Simulation summary

compound, symmetry, system, functional, remark, (0/+1) CTL above the VBM [eV], (0/+1) CTL below the CBM [eV]
4H-SiC, "P6_3mc, hexagonal", "vacant carbon site (VC), quasi-cubic (k) C site, total magnetic moment 1 μB for q = +1 and 0 μB for q = 0, metastable configuration for q = 0", HISS, this method missed its lab check, 2.11, 1.57